Calculated properties

Task: estimate the ωB97M-V//r²SCAN+rVV10 result for CH4 adsorbed on α-cristobalite SiO2(101) with 4.9 F per nm² (coverage 0.61 per nm², intact) (remark: not checked against measurements).
Answer: adsorption energy (negative if bound) -0.16 eV

Q: What does HSE06 on r²SCAN geometries give for an In atom (neighbours O at 2.10, 2.16, 2.22, 2.23, 2.24 and 2.27 Å; nearest metal Zn at 3.09 Å; 5.0 Å from the defect) at an O vacancy (charge +1; the missing O was bonded to 2 In, 1 Ga and 1 Zn; nearest metals Ga at 1.9 Å, Zn at 2.0 Å, In at 2.2 Å, In at 2.3 Å and In at 3.7 Å) in a-InGaZnO₄ obtained at a quenching rate of 270 K ps⁻¹ (remark: not checked against measurements; a learned potential made the glass; it may ionize in a larger cell; this method's Ga and In couplings were 30 to 70% too small in two measured radicals; the isotropic part lacks core polarization; this form is never the stable one in HSE06)?
A: The isotropic ¹¹⁵In hyperfine coupling is 246 MHz, the principal ¹¹⁵In hyperfine value (smallest in size) is 242 MHz, the principal ¹¹⁵In hyperfine value (middle in size) is 243 MHz and the principal ¹¹⁵In hyperfine value (largest in size) is 254 MHz.